[LAK on r2SCAN geometries] a-InGaZnO4 at a low density of 5.53 g/cm³, O atom (bonded to 1 In, 1 Ga and 1 Zn; 2.89 Å from the defect) at interstitial H (charge -1; as a hydroxyl; nearest metals Ga at 2.4 Å, Ga at 2.5 Å, Zn at 2.5 Å, Zn at 2.7 Å and In at 2.9 Å) (remark: such values missed their lab check; a learned potential made the glass; metals trap two of the electrons, and in HSE06 such forms are almost never as stable as charge +1; includes a lasting rearrangement of the glass): ¹⁷O quadrupolar coupling constant C_Q = 3.59 MHz